{"compound": "Cl4KTl", "space_group": "I41/a", "system": "(100)-plane biaxial strain: +4.5%", "method": "hybrid DFT (HSE06)", "computed band gap E_g [eV]": 3.81}
{"compound": "HKO3Se", "space_group": "P-1", "method": "MACE-MPA-0 (machine-learned potential)", "cell volume per atom [Å³ per atom]": 16.0}
{"compound": "O3W", "space_group": "P-421m", "system": "under uniaxial strain of -2.4% in the [001] direction, other dimensions fixed", "method": "DFT (r2SCAN)", "remark": "doubtful", "electron effective mass [m0]": 0.39, "experimental value": "unstrained O3W (P21/c): electron mass = 0.9 m_e (298 K, approximate value)"}
{"compound": "CsScTe2", "space_group": "P63/mmc", "system": "with the lattice vectors of RbScTe2", "method": "hybrid DFT (HSE06)", "computed band gap E_g [eV]": 1.63}